Calculated properties

crystal  symmetry  theory  ΔH_f [eV atom⁻¹]
K3LaSb2O6  P-3m1  r²SCAN  -2.15